Computed values

| formula | space group | system | theory | remark | result |
|---|---|---|---|---|---|
| Rb2SrSn2Se4 | C2/m | - | DFT (PBEsol) | - | E$_{form}$ -1.06 eV/atom |
| BeCd$_4$Se$_5$ | I-4 | - | DD-r²SCANH | - | theoretical electronic band gap 2.17 eV |
| Co3Ni3Ge2Si4 | Pm | at 16 GPa | BEEF-vdW | doubtful: the average over energy may be far from the value at the Fermi level itself, and can even change the other way | electronic DOS in a window of about ±0.4 eV centered on the Fermi energy 0.484 states/eV per atom |
| NaAgZn$_2$F$_6$ | P4/mmm | - | HSE06 hybrid DFT | - | E$_{form}$ -2.25 eV/atom |